Simulation summary

[HSE06] monoclinic HfO2 (P2_1/c), defect pair of a strontium-for-hafnium substitution and a zirconium-for-hafnium substitution (remark: the host may rearrange around Sr_Hf–Zr_Hf(+1)): magnetic moment (q = +1) = 1 μB
[HSE06] α-Al2O3 (R-3c), Mg on Al's site next to Mg on Al's site: magnetic moment (q = 0) = 2 μB, magnetic moment (q = -1) = 1 μB, magnetic moment (q = -2) = 0 μB
[HSE06] diamond cubic Si, defect pair of substitutional platinum and an interstitial hydrogen atom (remark: another spin is within 0.1 eV): magnetic moment (q = -1) = 0 μB